formula, space group, functional, electron band mass [m_e]
Sr₂CaMgF₈, I4/mmm, DFT-PBE, 0.56
Sn₂GeZnO₄, Pm, rVV10, 0.68
HfGeZrTiO8, Pm, optB88-vdW, 0.93
rhombohedral GaLaO3, R-3c, DFT-PBE, 0.47